{"compound": "the gas-phase reaction Nb(NtBu)(NEtMe)3 → Nb(NtBu)(NEtMe)2 + NEtMe", "method": "ωB97M(2)//PBE0-D3(BJ)", "remark": "not checked against measurements", "BDE at 298 K [kJ mol⁻¹]": 357.2}
{"compound": "gas-phase reaction MoF5(NHMe) → MoF5 + NHMe", "method": "ωB97M(2)//PBE0-D3(BJ)", "remark": "not checked against measurements", "BDE at 298 K [kJ mol⁻¹]": 225.2}
{"compound": "gas-phase reaction Sc(OSiMe3)3 → Sc(OSiMe3)2 + OSiMe3", "method": "PBE0-D3(BJ)", "remark": "not checked against measurements", "BDE at 298 K [kJ mol⁻¹]": 531.9, "reaction entropy at 298 K and 1 bar [J/(mol K)]": 156}
{"compound": "the gas-phase reaction NH2F → NHF + H", "method": "r2SCAN-D4//PBE0-D3(BJ)", "remark": "not checked against measurements", "BDE at 298 K [kJ mol⁻¹]": 356.9}
{"compound": "gas-phase reaction TaCl4(OH) → TaCl3(OH) + Cl", "method": "PBE0-D3(BJ)", "BDE at 298 K [kJ mol⁻¹]": 371.4, "reaction entropy at 298 K and 1 bar [J/(mol K)]": 147}
{"compound": "gas-phase reaction PbEt2 → PbEt + Et", "method": "CCSD(T)//PBE0-D3(BJ)", "BDE at 298 K [kJ mol⁻¹]": 165.2}
{"compound": "gas-phase reaction BH2F → BHF + H", "method": "ωB97M(2)//PBE0-D3(BJ)", "remark": "not checked against measurements", "BDE at 298 K [kJ mol⁻¹]": 438.6}
{"compound": "gas-phase reaction IrCp(vtms)(CO) → IrCp(vtms) + CO", "system": "vtms: vinyltrimethylsilane", "method": "ωB97M-V//PBE0-D3(BJ)", "remark": "not checked against measurements", "BDE at 298 K [kJ mol⁻¹]": 200.3, "Gibbs energy change on reaction at 298 K and 1 bar [kJ mol⁻¹]": 157, "Gibbs energy change on reaction at 500 K and 1 bar [kJ mol⁻¹]": 126, "Gibbs energy change on reaction at 700 K and 1 bar [kJ mol⁻¹]": 96}
{"compound": "gas-phase reaction InCl2(OEt) → InCl(OEt) + Cl", "method": "PBE0-D3(BJ)", "remark": "not checked against measurements", "BDE at 298 K [kJ mol⁻¹]": 355.2, "reaction entropy at 298 K and 1 bar [J/(mol K)]": 135}
{"compound": "the gas-phase reaction NH2Cl → NH2 + Cl", "method": "r2SCAN-D4//PBE0-D3(BJ)", "remark": "not checked against measurements", "BDE at 298 K [kJ mol⁻¹]": 243.4}
{"compound": "gas-phase reaction WCl5(OEt) → WCl5 + OEt", "method": "PBE0-D3(BJ)", "remark": "not checked against measurements; spin-orbit coupling is treated only roughly", "BDE at 298 K [kJ mol⁻¹]": 259.6, "reaction entropy at 298 K and 1 bar [J/(mol K)]": 193}
{"compound": "gas-phase reaction VCl3(OEt) → VCl3 + OEt", "method": "CCSD(T)//PBE0-D3(BJ)", "remark": "not checked against measurements; the program warned about an electronic state", "BDE at 298 K [kJ mol⁻¹]": 354.4}
{"compound": "gas-phase reaction ReBr → Re + Br", "method": "CCSD(T)//PBE0-D3(BJ)", "remark": "a ground state's spin is unsure", "BDE at 298 K [kJ mol⁻¹]": 229.6}
{"compound": "gas-phase reaction Zn(vinyl)2 → Zn(vinyl) + vinyl", "method": "CCSD(T)//PBE0-D3(BJ)", "remark": "not checked against measurements", "BDE at 298 K [kJ mol⁻¹]": 354.8}
{"compound": "gas-phase reaction GaH2 → GaH + H", "method": "PBE0-D3(BJ)", "remark": "not checked against measurements", "BDE at 298 K [kJ mol⁻¹]": 168.3, "reaction entropy at 298 K and 1 bar [J/(mol K)]": 90}
{"compound": "the gas-phase reaction SiF4(NMe3) → SiF4 + NMe3", "method": "r2SCAN-D4//PBE0-D3(BJ)", "remark": "not checked against measurements", "BDE at 298 K [kJ mol⁻¹]": 52.6}
{"compound": "the gas-phase reaction SnI2 → SnI + I", "method": "CCSD(T)//PBE0-D3(BJ)", "remark": "spin-orbit coupling is treated only roughly", "BDE at 298 K [kJ mol⁻¹]": 250.0}
{"compound": "gas-phase reaction TeMe(OtBu) → TeMe + OtBu", "method": "CCSD(T)//PBE0-D3(BJ)", "remark": "not checked against measurements; spin-orbit coupling is treated only roughly", "BDE at 298 K [kJ mol⁻¹]": 223.5}
{"compound": "the gas-phase reaction Co(SiCl3)(CO)4 → Co(CO)4 + SiCl3", "method": "ωB97M-V//PBE0-D3(BJ)", "remark": "not checked against measurements", "BDE at 298 K [kJ mol⁻¹]": 248.2, "Gibbs energy change on reaction at 298 K and 1 bar [kJ mol⁻¹]": 186, "Gibbs energy change on reaction at 500 K and 1 bar [kJ mol⁻¹]": 142, "Gibbs energy change on reaction at 700 K and 1 bar [kJ mol⁻¹]": 98}
{"compound": "gas-phase reaction BMe2(OSiMe3) → BMe2 + OSiMe3", "method": "PBE0-D3(BJ)", "remark": "not checked against measurements", "BDE at 298 K [kJ mol⁻¹]": 601.8, "reaction entropy at 298 K and 1 bar [J/(mol K)]": 186}
{"compound": "gas-phase reaction GaCl3(SMe2) → GaCl3 + Me2S", "method": "r2SCAN-D4//PBE0-D3(BJ)", "remark": "this method missed its lab check", "BDE at 298 K [kJ mol⁻¹]": 115.6}
{"compound": "gas-phase reaction LaCl2(OSiMe3) → LaCl2 + OSiMe3", "method": "r2SCAN-D4//PBE0-D3(BJ)", "remark": "not checked against measurements", "BDE at 298 K [kJ mol⁻¹]": 539.3}
{"compound": "gas-phase reaction Ti(NMe2)3(Me-amd) → Ti(NMe2)3 + Me-amd", "system": "Me-amd: N,N'-dimethylacetamidinato", "method": "CCSD(T)//PBE0-D3(BJ)", "remark": "not checked against measurements; the program warned about an electronic state", "BDE at 298 K [kJ mol⁻¹]": 419.7}
{"compound": "gas-phase reaction YEtCl2 → YCl2 + Et", "method": "ωB97M-V//PBE0-D3(BJ)", "remark": "not checked against measurements", "BDE at 298 K [kJ mol⁻¹]": 278.5, "Gibbs energy change on reaction at 298 K and 1 bar [kJ mol⁻¹]": 228, "Gibbs energy change on reaction at 500 K and 1 bar [kJ mol⁻¹]": 191, "Gibbs energy change on reaction at 700 K and 1 bar [kJ mol⁻¹]": 155}
{"compound": "gas-phase reaction Ga(iPrCp)3 → Ga(iPrCp)2 + iPrCp", "method": "PBE0-D3(BJ)", "remark": "not checked against measurements; a species has a lower, rearranged form", "BDE at 298 K [kJ mol⁻¹]": 252.2, "reaction entropy at 298 K and 1 bar [J/(mol K)]": 245}
{"compound": "the gas-phase reaction Rh(iPr-amd)(chd) → Rh(iPr-amd) + chd", "system": "chd: 1,3-cyclohexadiene, iPr-amd: N,N'-diisopropylacetamidinato", "method": "ωB97M-V//PBE0-D3(BJ)", "remark": "not checked against measurements; unsure, as CCSD(T) disagrees; a ground state's spin is unsure", "BDE at 298 K [kJ mol⁻¹]": 295.1, "Gibbs energy change on reaction at 298 K and 1 bar [kJ mol⁻¹]": 235, "Gibbs energy change on reaction at 500 K and 1 bar [kJ mol⁻¹]": 193, "Gibbs energy change on reaction at 700 K and 1 bar [kJ mol⁻¹]": 151}
{"compound": "gas-phase reaction GeH3(NEt2) → GeH2(NEt2) + H", "method": "r2SCAN-D4//PBE0-D3(BJ)", "BDE at 298 K [kJ mol⁻¹]": 312.8}
{"compound": "gas-phase reaction NbCl4(NCO) → NbCl4 + NCO", "method": "PBE0-D3(BJ)", "remark": "not checked against measurements", "BDE at 298 K [kJ mol⁻¹]": 306.6, "reaction entropy at 298 K and 1 bar [J/(mol K)]": 177}
{"compound": "the gas-phase reaction Fe(CO)4(CNMe) → Fe(CO)3(CNMe) + CO", "system": "CNMe: methyl isocyanide", "method": "ωB97M-V//PBE0-D3(BJ)", "remark": "this method missed its lab check; unsure, as CCSD(T) disagrees; a ground state's spin is unsure", "BDE at 298 K [kJ mol⁻¹]": 131.3, "Gibbs energy change on reaction at 298 K and 1 bar [kJ mol⁻¹]": 71, "Gibbs energy change on reaction at 500 K and 1 bar [kJ mol⁻¹]": 30, "Gibbs energy change on reaction at 700 K and 1 bar [kJ mol⁻¹]": -10}
{"compound": "gas-phase reaction Ir(thd)(CO)2 → Ir(thd)(CO) + CO", "system": "thd: 2,2,6,6-tetramethyl-3,5-heptanedionato", "method": "PBE0-D3(BJ)", "remark": "not checked against measurements", "BDE at 298 K [kJ mol⁻¹]": 302.9, "reaction entropy at 298 K and 1 bar [J/(mol K)]": 165}
{"compound": "gas-phase reaction Ta(NtBu)(NH2)3 → Ta(NtBu)(NH2)2 + NH2", "method": "r2SCAN-D4//PBE0-D3(BJ)", "remark": "not checked against measurements", "BDE at 298 K [kJ mol⁻¹]": 411.4}
{"compound": "gas-phase reaction SiCl2(PMe3) → SiCl2 + PMe3", "method": "r2SCAN-D4//PBE0-D3(BJ)", "remark": "not checked against measurements", "BDE at 298 K [kJ mol⁻¹]": 119.3}